First-principles data

Calculations on a Ta atom (in C8H24N4Ta; bonded to 4 N, and to 2 O of the surface) of the adsorbed product of the step O-H* + Ta(NMe2)5 → O-Ta(NMe2)4* + HNMe2 on amorphous HfO$_{2}$ surface with OH at an areal density of 6.7 nm⁻² (at a coverage of 0.84/nm²) with PBEsol ΔSCF on r2SCAN+rVV10 geometries (remark: its lab check passed, but had no case like this; one small patch, and a learned potential made the glass; its calibration, in a metal, may not carry over; the product may have lower forms; less sure for a transition metal in a compound) yield an E$_{B}$(Ta 4f7/2) (adsorbate-free surface E$_{vac}$ = 0, calibrated to one experimental line) of 29.24 eV.
With HSE06 ΔSCF on r2SCAN+rVV10 geometries, we obtain for a surface Si atom (bonded to 4 O, and to N of the adsorbate; 1.2 Å below the adsorbate-free surface's top heavy atom) beside intact adsorbed HfCp(NMe2)3 on amorphous SiO$_{2}$ with 4.1 F atoms/nm² (at a coverage of 0.69/nm²) (remark: its lab check passed, but had no case like this; one small patch, and a learned potential made the glass; the surface is metastable, as it has a lower form) an E$_{B}$(Si 2p3/2) (adsorbate-free surface E$_{vac}$ = 0, calibrated to one experimental line) of 109.07 eV and a silicon 2p3/2 core-electron binding energy shift (ΔCEBE) from the same level in the substrate of -0.50 eV.